CaSTe4 (Cmcm) / DFT (r2SCAN) / D_calc 4.369 g/cm^3 / nearest-neighbor distance averaged over all atoms 2.686 angstrom / length of lattice vector a 9.590 angstrom / unit cell dimension b 8.811 angstrom / c lattice constant 10.48 angstrom / mean distance between the Te site and its first-shell neighbors 2.614 angstrom
C4 Hf3 Zr1 (Pm-3m) / DFT (PBEsol) / D_calc 11.35 g/cm^3 / nearest-neighbor distance averaged over all atoms 2.311 angstrom / length of lattice vector a 4.621 angstrom / average distance from Zr to its 6 nearest neighbors 2.311 angstrom / average distance from Hf to its 6 nearest neighbors 2.311 angstrom
ZnO (zinc oxide) (F-43m), +0.75% isotropic strain within the (001) plane / DFT (PBEsol) / D_calc 5.718 g/cm^3 / nearest-neighbor distance averaged over all atoms 1.973 angstrom / minimum first-shell distance around Zn 1.973 angstrom / d_max from Zn to its first coordination shell 1.973 angstrom / out-of-plane strain normal to (001) -1.186 % [experiment: unstrained ZnO (phase not stated): density = 5.68 g/cm³ (single crystal, hexagonal, class 6mm)]
C1 N3 Zr4 (Pm-3m) / DFT (PBEsol) / D_calc 7.223 g/cm^3 / nearest-neighbor distance averaged over all atoms 2.292 angstrom / length of lattice vector a 4.584 angstrom / average distance from C to its 6 nearest neighbors 2.292 angstrom / average distance from N to its 6 nearest neighbors 2.292 angstrom